Simulation summary

| Compound | Case | Functional | Remark | ΔBE (Si 2p, same atom, with defect minus without) [eV] |
|---|---|---|---|---|
| SiO2/Si3N4 | Si atom (bonded to 3 N at 1.69 to 1.79 Å and 1 Si at 2.53 Å; 1.8 Å from the defect's centre; 6.7 Å into the amorphous Si3N4 from the interface) at an N vacancy (charge -1; 5.8 Å into the amorphous Si3N4 from the interface) in a stack | r2SCAN ΔSCF on HSE06 geometries | atoms' shifts narrowly missed their lab check; one small model of the interface; the frozen core made Si's shifts 12% too large in test molecules | -1.48 |